According to HSE06-D3(BJ)//r²SCAN+rVV10 with a ωB97M-V cluster correction, the etch step (*O)3SiBr + HF(g) → (*O)3SiF + HBr(g) (HF replacing Br) on single-silanol-terminated (101) surface of α-cristobalite SiO₂ with a hydroxyl density of 4.9 nm⁻² (cell area 1.63 nm²) (remark: r2SCAN+rVV10 missed its lab check on barriers) has an activation barrier relative to the adsorbed reactants of 1.74 eV.
At the HSE06-D3(BJ)//r²SCAN+rVV10 level, the reaction SiH3CH3(g) + H* → SiH2CH3* + H2(g) (exchange with a surface group; the two bonds swap partners) at a surface Ge atom on hydrogen-passivated germanium (001) surface with 2×1 periodicity (2.56 nm² supercell) (remark: not checked against measurements) shows an activation barrier relative to the adsorbed state of 2.29 eV, a transition state energy with respect to the isolated reactants of 1.92 eV, an activation energy of the reverse reaction starting from the adsorbed products of 2.42 eV and an overall energy barrier including desorption (largest rise from any state to a later one) of 2.29 eV.
According to HSE06-D3(BJ)//r²SCAN+rVV10 with a CCSD(T) cluster correction, the reaction N-H* + SiMe2Cl2 → N-SiMe2Cl* + HCl (first ligand exchange) on β-Si₃N₄(0001) surface with 6.0 NH₂/nm² and 6.0 NH/nm² (cell area 1.50 nm²) (remark: r2SCAN+rVV10 missed its lab check on barriers) has an energy barrier relative to the adsorbed reactants of 0.70 eV and an ETS relative to the separated reactants of 0.20 eV.
According to rev-vdW-DF2//r²SCAN+rVV10, the etch step Cl2(g) → Cl (held as an anion, near the surface but with no covalent bond to it) + Cl (on the site's neighbour Si), with the surface's Si-Si parted, and Si-H formed (the first reaction of Cl2 near the Si-Si chain bond of (*Si)(*SiH)2SiH) on Si(110), with one H on each top Si atom (1.25 nm² cell) (remark: r2SCAN+rVV10 missed its lab check on barriers; a lower path may exist; another bond may react more easily; the path was followed in a higher electronic state) has an activation barrier relative to the adsorbed reactants of 0.65 eV, a barrier height relative to the separated reactants of 0.43 eV, a reverse activation barrier of 0.32 eV and an effective barrier (largest energy rise from an earlier to a later state along the pathway) of 0.65 eV.